{"formula": "Li4Ag3Se(170) slab", "sg": "Cmcm, orthorhombic", "xc": "r2SCAN", "specific surface energy [J/m2]": 0.6}
{"formula": "Mg2GaNbO6", "sg": "R3, rhombohedral", "xc": "r2SCAN", "elastic shear modulus [GPa]": 81, "Young's modulus of elasticity [GPa]": 209}
{"formula": "K7Mg7H8F13", "sg": "P-4m2", "xc": "r2SCAN", "magnetic moment per atom [Bohr magnetons per atom]": 0.0}
{"formula": "Si3C4", "sg": "Pna21", "xc": "r2SCAN", "hydrostatic piezoelectric strain constant [pC/N]": 0.3, "lowest eigenvalue of the piezoelectric strain tensor d_3jk (field along polar axis 3) [pC/N]": -0.9, "max. piezoelectric shear coefficient d_shear [pC/N]": 7.8, "max. thickness-shear k² [%]": 2.0}
{"formula": "Bi3As5O12", "sg": "P1", "xc": "r2SCAN+D4", "remark": "without LO-TO splitting", "maximum zone-center phonon frequency (no LO-TO splitting) [cm⁻¹]": 801}
{"formula": "Mg2PbBi2", "sg": "P-3m1, trigonal", "xc": "r2SCAN+rVV10", "crystal density [g/cm³]": 7.28, "energy relative to competing phases [meV/atom]": -9, "energy of cohesion [eV atom⁻¹]": 2.58}
{"formula": "ScMgPt2", "sg": "Fm-3m, cubic", "xc": "r2SCAN", "ΔHf [eV atom⁻¹]": -1.1}
{"formula": "FeAuO2", "sg": "P63/mmc, hexagonal", "case": "double counting: following, bands: pbesol, kelvin: 600, wavelength: 633", "xc": "PBEsol+DMFT at 600 K with no U on the anions", "DMFT reflectance at 633 nm [%]": 32, "DMFT-calculated linear absorption coefficient for 633 nm light [per μm]": 4.0, "photon energy at α = 5 × 10⁴ cm⁻¹ for an insulator in DMFT [eV]": 2.0, "fraction of incident solar energy absorbed by the 200 nm insulating layer in DMFT [%]": 42}
{"formula": "ordered Hf0.5Zr0.5Ru(331) slab", "sg": "Fm-3m, cubic", "xc": "r2SCAN", "specific surface energy [J/m2]": 2.6}
{"formula": "AlZr3N2(10-10) slab", "sg": "P63/mmc, hexagonal", "xc": "r2SCAN", "specific surface energy [J/m2]": 1.6}
{"formula": "Lu6SeS4", "sg": "C2/m, monoclinic", "xc": "r2SCAN, from the optical spectrum", "plasma frequency of the conduction electrons [eV]": 3.14}
{"formula": "W2ReC3", "sg": "R32", "xc": "Meep, on r2SCAN", "extinction ratio of the wire-grid polariser at a wavelength of 365 nm [dB]": 55.7, "transmission of the wire grid at 365 nm [%]": 59}
{"formula": "BeAl4S7", "sg": "C2, monoclinic", "xc": "a fit to the RPA's screening (on r2SCAN's bands)", "inverse screening length μ [Å⁻¹]": 1.25}
{"formula": "MgPtBi", "sg": "F-43m, cubic", "xc": "r2SCAN+rVV10", "ΔHf [eV atom⁻¹]": -0.6}
{"formula": "RbMnP", "sg": "P4/nmm, tetragonal", "xc": "r2SCAN+rVV10", "magnetic moment per atom [Bohr magnetons per atom]": 0.0}
{"formula": "MnCrNbO6", "sg": "P42nm", "xc": "r2SCAN", "magnetic moment per atom [Bohr magnetons per atom]": 0.0}